{"formula": "MgBaOPo", "sg": "P6_3mc", "case": "+3% biaxial strain in the (0001) plane", "xc": "DFT-HSE06", "lowest optical-branch frequency at the BZ center (negative for an imaginary mode) [cm⁻¹]": 35.44}
{"formula": "Ni5V", "sg": "F-43m", "xc": "SevenNet-0 (machine-learned potential)", "lowest optical-branch frequency at the BZ center (negative for an imaginary mode) [cm⁻¹]": -90.32}
{"formula": "Ag3TaSSe3", "sg": "R3m", "xc": "PET-MAD-S 1.6+D3(BJ) (machine-learned potential)", "lowest optical-branch frequency at the BZ center (negative for an imaginary mode) [cm⁻¹]": 12.13}
{"formula": "Cu3Ba2", "sg": "R-3m", "xc": "DFT-PBEsol", "lowest optical-branch frequency at the BZ center (negative for an imaginary mode) [cm⁻¹]": 62.82, "ρc (phonon-limited, 300 K) [uOhm cm]": 28.49, "electron-phonon mass enhancement parameter λ": 0.318, "electron MFP at 300 K [nm]": 7.223}